When Na_ad on free-standing ML 2H-WS2 is calculated with rev-vdW-DF2 (remark: depends on the cell's size; not checked against measurements), the binding energy of the free neutral atom to the sheet (positive if bound) is 0.95 eV.

When 1T-HfS2 (monolayer, free-standing), defect: Pd adatom is calculated with r2SCAN+rVV10 (remark: not checked against measurements), the binding energy of the free neutral atom to the sheet (positive if bound) is 3.68 eV.

We ran rev-vdW-DF2 on an adatom of H on free-standing monolayer 2H-WSe2 (remark: the same atoms are lower as another defect; not checked against measurements) and found that its binding energy of the free neutral atom to the sheet (positive if bound) is 0.48 eV.

When Cl_ad on free-standing ML 2H-MoS2 is calculated with rev-vdW-DF2 (remark: not checked against measurements), the binding energy of the free neutral atom to the sheet (positive if bound) is 0.98 eV.

We ran HSE06 on an adatom of Se on free-standing monolayer GaSe (remark: the same atoms are lower as another defect; not checked against measurements) and found that its binding energy of the free neutral atom to the sheet (positive if bound) is 0.85 eV.

When chlorine adatom on free-standing monolayer hexagonal BN is calculated with rev-vdW-DF2 (remark: not checked against measurements), the binding energy of the free neutral atom to the sheet (positive if bound) is 0.73 eV.

We ran HSE06 on an adatom of Au on the Se face on free-standing monolayer MoSSe (Janus 2H) (remark: not checked against measurements) and found that its binding energy of the free neutral atom to the sheet (positive if bound) is 0.44 eV.

When an adatom of Au on free-standing monolayer 2H-MoTe2 is calculated with rev-vdW-DF2 (remark: not checked against measurements), the binding energy of the free neutral atom to the sheet (positive if bound) is 1.27 eV.

When substrate-free 1L black phosphorus (phosphorene) with one adsorbed Cu atom is calculated with r2SCAN+rVV10 (remark: not checked against measurements), the binding energy of the free neutral atom to the sheet (positive if bound) is 2.60 eV.

We ran rev-vdW-DF2 on interstitial iron within the layer of free-standing single-layer 2H-MoSe2 (remark: the same atoms are lower as another defect; not checked against measurements) and found that its binding energy of the free neutral atom to the sheet (positive if bound) is 1.72 eV.

We ran HSE06 on interstitial C inside the layer in free-standing monolayer 1T-SnS2 (remark: depends on the cell's size; the same atoms are lower as another defect; not checked against measurements) and found that its binding energy of the free neutral atom to the sheet (positive if bound) is 3.82 eV.

When 1T-PtSe2 (monolayer, free-standing), defect: Li adatom is calculated with HSE06 (remark: not checked against measurements), the binding energy of the free neutral atom to the sheet (positive if bound) is 1.99 eV.

When hydrogen adatom on a single layer of InSe in vacuum, with no substrate is calculated with r2SCAN+rVV10 (remark: the same atoms are lower as another defect; not checked against measurements), the binding energy of the free neutral atom to the sheet (positive if bound) is 0.63 eV.

We ran HSE06 on interstitial tin within the layer of free-standing single-layer 1T-SnSe2 (remark: depends on the cell's size; the same atoms are lower as another defect; not checked against measurements) and found that its binding energy of the free neutral atom to the sheet (positive if bound) is 2.06 eV.